Simulation summary

Within DFT (r2SCAN), Cd1 Hg3 S5 Zn1 (R3m) is found to have a lattice parameter a of 4.094 angstrom, a lattice parameter c of 50.74 angstrom, a crystallographic density Dx of 6.357 g/cc, an average nearest-neighbor distance ⟨dNN⟩ of 2.484 angstrom, a shortest Cd–neighbor distance in the first coordination shell of 2.528 angstrom and a maximum distance from Cd to its first-shell neighbors of 2.529 angstrom.

In3SbS2 (Immm) (at 0.5 GPa) was studied in DFT (r2SCAN), where its lattice parameter a equals 4.047 angstrom, its b-axis length equals 5.833 angstrom, its lattice parameter c equals 12.37 angstrom, its crystallographic density Dx equals 6.032 g/cc, its average nearest-neighbor distance ⟨dNN⟩ equals 2.774 angstrom and its average distance from the S site to its 6 nearest neighbors equals 2.877 angstrom.

Au1 Co2 Cu1 (P4/mmm) was studied in DFT (LDA) (remark: doubtful: it includes the strain energy of another functional's geometry), where its ΔHf equals 0.3 eV/atom.

Within DFT-PBEsol, B1 Hg2 Li1 Se4 (I-4) (remark: doubtful) is found to have a hole effective mass (harmonic mean over directions) of 0.290 m_0.